Formula & System & Theory & Remark & Result \\
\hline
α-cristobalite SiO₂(101) with 4.9 single Si-OH groups per nm² & reaction O-GaMe2* + O3 → O-GaMe(CH2-OOOH)* (oxidant's insertion; following O-H* + GaMe3 → O-GaMe2* + CH4; the grafted Ga is bonded to one O and one OH of the surface), 1.63 nm² cell & transition-state theory on rev-vdW-DF2//r2SCAN+rVV10 & not checked against measurements; one determinant describes ozone poorly & common logarithm of the barrier-crossing frequency per free site, in s⁻¹, from the gas at 1 Torr and 100 °C -4.2; common logarithm of the barrier-crossing frequency per free site, in s⁻¹, from the gas at 1 Torr and 200 °C -2.9; common logarithm of the barrier-crossing frequency per free site, in s⁻¹, from the gas at 1 Torr and 300 °C -2.1; common logarithm of the barrier-crossing frequency per free site, in s⁻¹, from the gas at 1 Torr and 400 °C -1.4 \\
F-terminated Si(100)-(2×1) (one F per dimer atom) & etch step (*Ge)(*Si)(*SiF)SiF + HF(g) → (*Si)(*SiF)SiF2 + *GeH (HF breaking the Si-Ge back bond; Ge in place of one of the site's Si neighbours), 1.18 nm² cell & transition-state theory on RPBE//r2SCAN+rVV10 & r2SCAN+rVV10 missed its lab check on barriers & log10 of the elementary-step rate per free surface site in s⁻¹ from the gas at p = 1 Torr and T = 25 °C -21.0; log10 of the elementary-step rate per free surface site in s⁻¹ from the gas at p = 1 Torr and T = 250 °C -10.7; log10 of the elementary-step rate per free surface site in s⁻¹ from the gas at p = 1 Torr and T = 600 °C -5.2 \\